Calculated properties

1. B4 zinc oxide, Tc substituting for Zn, spin magnetic moments of 2 and 1 μB in charge states +3 and +2, respectively: HISS (remark: the spin is unsure; this method missed its lab check) E(+3/+2) - E_VBM 1.55 eV, E_CBM - E(+3/+2) 1.91 eV
2. reaction of adsorbed CH3CH2OH with adsorbed Br to give adsorbed CH3CH2O and adsorbed HBr on Mo(110) pre-covered with 5.3 Br atoms per nm², 1.12 nm² cell: rev-vdW-DF2 (remark: the layer rearranges into a higher form than its reference, and a lower one may exist) O–H distance in the transition state, breaking bond 1.73 Å, H-Br separation at the saddle point for the nascent bond 1.50 Å, modulus of the imaginary harmonic frequency of the transition structure on a rigid slab 37 cm-1, net charge on the adsorbate at the saddle point (Bader partitioning) -0.61 e, ΔZPE‡ (forward) -0.15 eV
3. decomposition of chemisorbed or physisorbed CH3C to surface-bound CH2C and H on Co/Si-terminated CoSi2(110): harmonic transition-state theory on optB88-vdW//rev-vdW-DF2 (remark: the same calculation in rev-vdW-DF2 missed its lab check on barriers) base-10 logarithm of the forward reaction rate constant in s⁻¹ at 200 °C 2.2, base-10 logarithm of the forward reaction rate constant in s⁻¹ at 300 °C 3.9, base-10 logarithm of the forward reaction rate constant in s⁻¹ at 400 °C 5.2, base-10 logarithm of the per-site reverse rate constant in s⁻¹ at 300 °C and unit coverages 8.2
4. gas-phase protolysis MoCp2Cl2 + HCOOH → Mo(HCOO)Cp2Cl + HCl: ωB97M-V//ωB97X-D3(BJ) (remark: spin-contaminated) quantum tunnelling correction factor at 100 °C from the Eckart model for the highest transition state 1, quantum tunnelling correction factor at 200 °C from the Eckart model for the highest transition state 1, quantum tunnelling correction factor at 300 °C from the Eckart model for the highest transition state 1, quantum tunnelling correction factor at 400 °C from the Eckart model for the highest transition state 1
5. reaction Hf(MeCp)2(NH)* → Hf(MeCp)2N* + H* on Hf/N-terminated HfN(100): r²SCAN+rVV10//rev-vdW-DF2 (remark: the same calculation in rev-vdW-DF2 missed its lab check; an adsorbate's ring lies on the surface, and has nearly left its metal) forward activation barrier from the adsorbed reactant 1.80 eV
6. gaseous RuCl2(CO)3, name: tricarbonyldichlororuthenium: binary-encounter-Bethe (BEB) theory on Hartree-Fock orbitals with an ωB97M-V threshold (remark: not checked against measurements) total electron-impact ionization cross section at 10 eV 0.0284 Å²
7. ordered Hf0.5Zr0.5O2 in Pc, W dopant on a Hf site (WHf), polar orthorhombic phase, Hf and Zr in alternate (001) planes, charge -2, spin 1, about C1 symmetry, nucleus: Zr with 7 O at 2.04 to 2.27 Å, 3.42 Å from the atom with the most spin: r²SCAN on HSE06 geometries (remark: this charge is never the stable one) spin density integrated over the atom's Voronoi cell 0.012 electrons
8. (OH + H)/Ge(100)-(2×1) with one pair on every dimer and all pairs oriented alike along the row, band of the rock of CH3 bonded to C (mixed with the rock of CH2 bonded to C and N; the lower in wavenumber of 2 such; one mode per cell) at the reacting site after the step O-H* + Hf(NEtMe)4 → O-Hf(NEtMe)3* + HNEtMe, 1.3 nm² cell: GGA-PBEsol (remark: the product may have lower forms) harmonic frequency 776 cm-1
9. NH2 on Rh(111) with 1.9 preadsorbed MeCp ligands per nm², 1.57 nm² cell: rev-vdW-DF2 (remark: this method missed its lab check on clean surfaces; the clean surface's cell may differ in width) ΔΔE_ads vs. clean surface (positive = weaker binding) 0.18 eV
10. (221)[1-10] Σ9 symmetric tilt grain boundary in fcc Cu, pulled along its normal at 0 K with the lateral lattice held, 40-site bicrystal 2.5 Å across at its narrowest with boundaries 12 Å apart, 450 eV cutoff, strain counted from the clean bicrystal's length: r²SCAN (remark: not fully relaxed) r_void (largest void, to the closest nucleus) at 18% applied strain 2.9 Å, largest in-plane relative displacement of adjacent atoms at 18% strain 1.8 Å
11. a-In-Zn-O (cation ratio In:Zn = 1:2), O atom (bonded to 1 In and 3 Zn; 3.04 Å from the defect) at interstitial H (charge -1; as a hydroxyl; nearest metals Zn at 2.3 Å, Zn at 2.5 Å, In at 2.6 Å, In at 2.6 Å and In at 2.8 Å): r²SCAN (remark: such values missed their lab check; a learned potential made the glass; it may ionize in a larger cell; metals trap two of the electrons, and in HSE06 such forms are almost never as stable as charge +1; includes a lasting rearrangement of the glass) ¹⁷O quadrupolar coupling constant C_Q -1.94 MHz, quadrupole asymmetry parameter η 0.58
12. tetragonal (P42/nmc) HfO2 co-doped with La on 12.5% and Si on 6.25% of the cation sites, with compensating vacancies on 3.12% of the O sites, stress-free, one quasi-random Hf26La4Si2O62 cell: LDA (remark: not checked against measurements; the tetragonal cell is distorted, and is tetragonal only on average) average ion-clamped dielectric constant ε_∞ 4.95
13. a bilayer of GaSe-type GaInSe2 (Se-Ga-In-Se from the bottom) on GaSe-type GaInSe2 (Se-In-Ga-Se from the bottom) sliding from AbbA BccB to AbbA CaaC stacking, sites lettered from the bottom, anions in capitals: LDA (remark: not checked against measurements) E_DW (shear wall, FK model) 0.725 eV/nm, E_DW (tensile wall, FK model) 1.194 eV/nm, width of a tensile domain wall in the Frenkel–Kontorova model 5.73 nm
14. gaseous Co(EtCp)(OH), name: (ethylcyclopentadienyl)(hydroxo)cobalt: binary-encounter-Bethe (BEB) theory on Hartree-Fock orbitals with an ωB97M-V threshold (remark: not checked against measurements; its ionization threshold is unsure) maximum total electron-impact ionization cross section 19.7 Å², incident electron energy at maximum ionization cross section 82 eV
15. C in Fd-3m, B at a substitutional site next to a C self-interstitial (B_C–C_i), charge 0, spin 1/2, about Cs symmetry, nucleus: C with 2 C at 1.25 to 1.35 Å and 1 B at 1.54 Å, part of the defect and with the most spin: r²SCAN on HSE06 geometries (remark: in a test radical the isotropic part was over 25% off the all-electron value) ¹³C isotropic hyperfine parameter a_iso 147 MHz, axial component b of the carbon-13 hyperfine tensor (A∥ = a + 2b) 80.7 MHz
16. GaAs in F-43m, Se on As's site at the Ga core of the 90° Shockley partial, Burgers vector 1/6⟨112⟩, line along ⟨110⟩, glide plane (111), core structure: glide set, with the double-period reconstruction, one defect per 16.0 Å of line: HSE06 on r²SCAN geometries (remark: the same calculation in r2SCAN missed its lab check in Si; includes the potential of a charged line, which depends on the cell) defect–dislocation binding energy for q = +1, positive for attraction 0.57 eV